Computed values

Compound & System & Method & Remark & Result \\
\hline
a-InZnO (In:Zn = 1:5) & Zn atom (bonded to 4 O at 1.88 to 2.03 Å), defect-free, quenched sample 3 & LAK on r2SCAN geometries & such values missed their lab check; a learned potential made the glass & ⁶⁷Zn quadrupolar coupling constant C_Q 34.4 MHz \\
a-InGaZnO (In:Ga:Zn = 2:3:1) & Zn atom (bonded to 4 O; 3.58 Å from the defect) at an O vacancy holding one H (charge +1; as H on metal; the missing O was bonded to 2 In and 2 Ga; nearest metals Ga at 1.9 Å, In at 2.3 Å, Ga at 2.5 Å, In at 2.8 Å and Ga at 3.6 Å) & HSE06 on r2SCAN geometries & such values missed their lab check; a learned potential made the glass & ⁶⁷Zn quadrupolar coupling constant C_Q 31.9 MHz \\
amorphous In-Zn oxide (In:Zn = 1:3) & Zn atom (bonded to 4 O; 3.40 Å from the defect) at an O vacancy holding one H (charge +1; as H on metal; the missing O was bonded to 1 In and 3 Zn; nearest metals In at 1.8 Å, Zn at 2.1 Å, Zn at 2.2 Å, Zn at 2.2 Å and In at 3.3 Å) & DFT (r2SCAN) & such values missed their lab check; a learned potential made the glass & ⁶⁷Zn quadrupolar coupling constant C_Q 15.3 MHz; quadrupole asymmetry parameter η 0.46 \\
amorphous In-Zn oxide (In:Zn = 5:1) & Zn atom (bonded to 4 O; 3.98 Å from the defect) at an O vacancy holding one H (charge +1; as H on metal; the missing O was bonded to 2 In and 1 Zn; nearest metals Zn at 1.9 Å, In at 2.2 Å, In at 2.6 Å, Zn at 2.7 Å and In at 3.3 Å) & LAK on r2SCAN geometries & such values missed their lab check; a learned potential made the glass; includes a lasting rearrangement of the glass; the sign means little, as η is near 1 & ⁶⁷Zn quadrupolar coupling constant C_Q -24.8 MHz \\
amorphous In-Zn oxide (In:Zn = 1:2) & Zn atom (bonded to 4 O; 3.02 Å from the defect) at an O vacancy (charge +2; the missing O was bonded to 1 In and 3 Zn; nearest metals Zn at 2.5 Å, In at 2.8 Å, Zn at 2.9 Å, Zn at 3.0 Å and Zn at 3.1 Å) & HSE06 on r2SCAN geometries & such values missed their lab check; a learned potential made the glass & ⁶⁷Zn quadrupolar coupling constant C_Q -24.9 MHz \\
a-GaZnO (Ga:Zn = 1:2) & Zn atom (bonded to 5 O at 1.90 to 2.45 Å), defect-free, quenched sample 4 & LAK on r2SCAN geometries & such values missed their lab check; a learned potential made the glass & ⁶⁷Zn quadrupolar coupling constant C_Q 36.2 MHz \\
a-InGaZnO (In:Ga:Zn = 1:4:1) & Zn atom (bonded to 5 O; 3.70 Å from the defect) at interstitial H (charge -1; as a hydroxyl; nearest metals Ga at 2.5 Å, Ga at 2.6 Å, In at 2.8 Å, Ga at 2.8 Å and Ga at 3.6 Å) & DFT (r2SCAN) & such values missed their lab check; a learned potential made the glass; metals trap two of the electrons, and in HSE06 such forms are almost never as stable as charge +1 & ⁶⁷Zn quadrupolar coupling constant C_Q -17.1 MHz; quadrupole asymmetry parameter η 0.50 \\
a-InGaZnO (In:Ga:Zn = 1:3:6) & Zn atom (bonded to 4 O at 1.91 to 2.07 Å), defect-free, quenched sample 6 & r2SCAN with semicore states & such values missed their lab check; a learned potential made the glass & ⁶⁷Zn quadrupolar coupling constant C_Q 31.7 MHz \\